DFT results

| crystal | space group | case | functional | remark | result |
|---|---|---|---|---|---|
| Rh4HfMg3 (101) | P4/mmm, #123 | outermost layer half a plane of Mg, subsurface 2 Rh | r2SCAN | - | surface energy γ 2.14 J m⁻² |
| zinc pyroarsenate | C2/c, #15 | arsenic on the zinc site, site 8f at 0.02 0.19 0.04, in the growth that favours it most | r2SCAN with HSE06 band edges | further charges may be stable | defect formation energy with EF halfway between the VBM and CBM 0.79 eV |
| Al4Sr3O9 (001) | P-1, #2 | outermost layer Al, subsurface 3 O | r2SCAN | - | energy of filled surface states above the top of the valence band 0.71 eV; energy separation of unfilled surface states below the conduction-band bottom 0.20 eV; mean of the two principal surface stresses (tension positive) 0.7 N/m |
| tetradymite-type Bi2TeSe2 | - | Bi–Te exchange defect, charge: 0 | r2SCAN+rVV10 | - | defect formation energy E_form of a closely spaced antisite pair 2.27 eV |
| β-silicon nitride | - | interstitial tantalum (Ta_i) diffusion, 2+ charge state, unpaired electrons: 3 | r2SCAN | this method missed its lab check | migration barrier along [0 0 1] 1.79 eV |
| ZnBeSi2P4 | I-4, #82 | phosphorus-site vacancy | HSE06 | - | E(0/+1) - E_VBM 0.89 eV; E_CBM - E(0/+1) 1.08 eV; E(-1/0) - E_VBM 1.34 eV; E_CBM - E(-1/0) 0.63 eV |
| ordered Mg0.75Zn0.25Se | P-43m, #215 | hydrogen interstitial defect, in the growth that favours it most | r2SCAN+rVV10 with HSE06 band edges | - | defect formation energy with EF halfway between the VBM and CBM 1.84 eV |
| PdNa2O3 (001) | C2/m, #12 | outermost layer half a plane of Na, subsurface 3 O | r2SCAN | The ionisation energy lies outside the usual range, so it may be wrong | theoretical surface band gap 0.98 eV |
| Ag0.233Cu0.767AlO2 | R-3m | random alloy | r2SCAN | - | mean atomic volume 10.2 A^3/atom |
| AlGaInSb3 | Imm2, #44 | tin replacing indium | r2SCAN+rVV10 with HSE06 band edges | - | E(0/+1) - E_VBM 0.94 eV; E_CBM - E(0/+1) 0.01 eV |
| tri-alpha-PbO2-type zinc tantalate | - | nitrogen replacing oxygen, site 8d at 0.24 0.21 0.07 | HSE06 | - | E(0/+1) - E_VBM 1.35 eV; E_CBM - E(0/+1) 3.30 eV; E(-1/0) - E_VBM 1.56 eV; E_CBM - E(-1/0) 3.10 eV |
| zinc-blende ZnSe | F-43m, #216 | selenium-site vacancy | HSE06 | shallow levels aren't counted | max. stable charge state 2 e; most negative stable charge state 0 e |
| Al4GeO8 | C2/m, #12 | neutral oxygen-site vacancy, site 4i at 0.17 0 0.22, O-rich | r2SCAN | - | E_form 5.84 eV |
| SnCdAg2Se3S | Cm, #8 | small hole polaron | r2SCAN+rVV10 | no self-trapped carrier was found | energy gain upon self-trapping 0.00 eV |
| 3C-silicon carbide | - | oxygen replacing carbon complexed with a carbon-site vacancy | HSE06 | shallow levels aren't counted | max. stable charge state 4 e; most negative stable charge state 0 e |
| Sn3CdCs2Se8 | P212121, #19 | cesium-site vacancy, site 4a at 0.25 0.88 0.05, in the growth that favours it most | r2SCAN+rVV10 with HSE06 band edges | further charges may be stable | defect formation energy ΔHD,q (q = 0, EF = EV) 1.44 eV; defect formation energy ΔHD,q (q = -1, EF = EV) 1.93 eV |
| Sr3B6O11F2 | P21, #4 | silicon replacing boron, site 2a at 0.1 0.86 0.94, in the growth that favours it most | r2SCAN with HSE06 band edges | - | defect formation energy ΔHD,q (q = +1, EF = EV) -3.23 eV; defect formation energy ΔHD,q (q = 0, EF = EV) 2.54 eV; defect formation energy ΔHD,q (q = -1, EF = EV) 6.94 eV |
| Cu3AgF9 (010) | P21/m, #11 | outermost layer F (out of AgF3), subsurface 3 F | r2SCAN | - | electron work function 8.65 eV |
| Sr2BaF6 | I4/mmm, #139 | barium-site vacancy, in the growth that favours it most | r2SCAN with HSE06 band edges | further charges may be stable | defect formation energy with EF halfway between the VBM and CBM -1.03 eV |
| niobium indium carbide MAX phase (10-11) | - | outermost layer half a plane of C, subsurface In | r2SCAN | - | surface energy γ 2.00 J m⁻² |
| Ca3Ga2N4 | C2/c | Li on Ca's site, site 4e at 0 0.1 0.25, in the growth that favours it most | r2SCAN with HSE06 band edges | - | defect formation energy with EF halfway between the VBM and CBM 0.58 eV |
| farringtonite-type cobalt orthophosphate | P21/c, #14 | neutral cobalt-site vacancy, site 4e at 0.02 0.14 0.61, Co-rich | r2SCAN+U | - | E_form 4.40 eV |
| monoclinic hafnium dioxide | P21/c, #14 | aluminum replacing hafnium complexed with yttrium replacing hafnium | r2SCAN | - | Eb for (Al_Hf-Y_Hf)⁻² formed from Al_Hf⁻¹ + Y_Hf⁻¹ (energy released on pairing) 0.09 eV |
| Ti3Al0.25Si0.75C2 | P63/mmc, #194 | substitutionally disordered alloy | r2SCAN | - | average Ti–Al nearest-neighbor distance 2.77 Å; average Ti–Si nearest-neighbor distance 2.73 Å; average NN distance d(Al–Al) 3.04 Å; average Al–Si nearest-neighbor distance 3.02 Å; average NN distance d(Si–Si) 3.11 Å |